formula, method, remark, result
Al (111) deposited on Sn2S3 (001), r²SCAN+rVV10, this method failed a lab check: work of separation, interface separation energy 1.04 J m⁻²
Ga2AsP (100) [zincblende (110)]/LuN (100) heterointerface, r²SCAN+rVV10 with HSE06 band edges, -, VBM of Ga2AsP relative to LuN -0.119 eV; CBM of Ga2AsP relative to LuN 0.577 eV
GaSb (110)–Os interface, r²SCAN with HSE06 band edges, this method failed a lab check: a barrier's change between two contacts on one III–V crystal; this method failed a lab check: a barrier's change between two nitrides or other such compounds on Si or Ge, E_c − E_F at the interface 0.136 eV; E_F − E_v at the interface 0.401 eV
F-43m SiC(111)B on P63mc AlN(0001)A, r²SCAN+rVV10, -, interface separation energy 7.05 J m⁻²; shortest nearest-neighbor distance across the interface 1.91 Å; interface dipole 0.571 eV
MgPt/a-HfO2 interface, r2SCAN, a learned potential made the glass, vacuum work function of the separated metal slab 3.52 eV; unrelaxed work of separation 2.29 J m⁻²
Cu3NbSe4 (110)/RbCl (110) heterointerface, r²SCAN+rVV10 with HSE06 band edges, -, VBM of Cu3NbSe4 relative to RbCl 2.56 eV; CBM of Cu3NbSe4 relative to RbCl -1.58 eV
"AlAs0.25Sb0.75/AlAs0.75Sb0.25 interface, pseudomorphic on AlAs0.5Sb0.5(001)", HSE06 + spin-orbit coupling, -, CBM of AlAs0.75Sb0.25 relative to AlAs0.25Sb0.75 -0.240 eV; VBM of AlAs0.25Sb0.75 relative to AlAs0.75Sb0.25 0.386 eV; calculated band gap of AlAs0.25Sb0.75 1.31 eV; calculated band gap of AlAs0.75Sb0.25 1.46 eV
Pnma SrZrO3(010) on Pm-3m BaSnO3(100), r²SCAN+rVV10, -, interface separation energy 3.10 J m⁻²; shortest nearest-neighbor distance across the interface 2.02 Å; interface dipole -1.51 eV